{"compound": "niobium(III) nitride (NbN)", "space_group": "P-6m2, #187", "system": "Nb-site Co (CoNb)", "method": "DFT (r2SCAN)", "partial charge on cobalt from Bader analysis [e]": 0.56, "atomic magnetic moment of cobalt [Bohr magnetons]": 1.58, "relaxation volume [Å³]": -3.1, "closest Co-N contact [Å]": 2.20, "closest Co-Nb contact [Å]": 2.74}
{"compound": "the aqueous cleavage of the Zn-O bond of Zn(OH)(H2O)2-OZn(OH)(H2O)2 (a cluster model of an oxide of In, Ga, Zn or Sn, such as IGZO or ITO) by F⁻", "system": "3 further explicit waters, etchant at 1 mol/L, a path on which the metal first binds the new group", "method": "PBE0-D3(BJ)/SMD//B3LYP-D4", "remark": "this method missed its lab check; includes the metal's uptake of water; the metal may hold too few waters; forms with a further bridge, which can be much lower, were left out", "Gibbs free energy of the reactant complex relative to the separated reactants at 25 °C [kJ/mol]": -8.8, "Gibbs energy of activation Δ‡G for TS1 measured from the isolated reactants (formation of the Zn-F bond, 25 °C) [kJ/mol]": 17.2, "intermediate free energy referenced to the free reactants (bond not yet broken, entering group other than water bonded to the metal, 25 °C) [kJ/mol]": -8.5, "G(TS2) − G(separated reactants) for the Zn–O bond-breaking step at 25 °C [kJ/mol]": 23.8, "Gibbs free energy of the product complex relative to the separated reactants at 25 °C [kJ/mol]": 5.3}
{"compound": "Li interstitial inside the layer of free-standing monolayer 2H-WSe2", "method": "rev-vdW-DF2", "remark": "the same atoms are lower as another defect; not checked against measurements", "uncharged-defect formation energy (μ_Li from bulk bcc Li) [eV]": 3.52}
{"compound": "diamond cubic elemental silicon", "system": "interstitial N atom next to As on a lattice site (N_i–As_Si), charge +1, spin 1/2, about C1 symmetry, nucleus: Si with 4 Si at 2.37 to 2.46 Å, 3.3 Å from the atom with the most spin", "method": "hybrid DFT (HSE06)", "remark": "this charge is never the stable one; the isotropic part lacks core polarization", "smallest-magnitude principal value of the ²⁹Si hyperfine tensor [MHz]": -96.6, "median-magnitude eigenvalue of A(²⁹Si) [MHz]": -105, "largest-magnitude principal value of the ²⁹Si hyperfine tensor [MHz]": -113}
{"compound": "amorphous TiO2 surface bearing 4.1 OH groups per nm²", "system": "MoO2Cl2 adsorbed on a full inhibitor layer of ethanol (bound by EtOH + OH* → C2H5O* + H2O; 4.1 per nm²), less one molecule per cell,, 1.46 nm² cell", "method": "r²SCAN+rVV10", "remark": "one patch of a glass that a learned potential made", "minimum O(molecule)–Ti(surface) distance [Å]": 2.18, "closest approach of the molecule's Mo to any inhibitor O atom [Å]": 2.01, "z(Mo, precursor) − z(top heavy atom, undisturbed layer) [Å]": -0.6, "net Bader charge on the adsorbed molecule [e]": -0.24}
{"compound": "titanium disilicide (TiSi2)", "space_group": "Fddd, #70", "system": "(0 1 1)-oriented surface, outer planes as cut: Ti2/Si2/Si2/Ti2 at depths of 0.0/1.0/2.0/3.0 Å, axes: 4.8 × 8.3 × 8.5 Å", "method": "r²SCAN+rVV10//rev-vdW-DF2", "remark": "not checked against measurements", "surface energy σ (at mid-range chemical potentials) [J/m²]": 3.05}
{"compound": "cobalt metal (Co)", "space_group": "P6_3/mmc, #194", "system": "H atoms randomly occupying interstitial sites, 12.0 per 100 lattice sites, begun with parallel moments", "method": "DFT (PBEsol)", "smallest nearest-neighbour separation between hydrogen atoms [Å]": 2.46, "shortest H–Co distance [Å]": 1.73, "smallest nearest-neighbour separation between cobalt atoms [Å]": 2.37}
{"compound": "gas-phase dissociative ionization e⁻ + ZnMe(tBu) → Zn(tBu) + CH3⁺ + 2 e⁻", "method": "r²SCAN-D4//ωB97X-D3(BJ)", "remark": "not checked against measurements", "minimum energy thermochemically required for the reaction at 0 K [eV]": 12.86}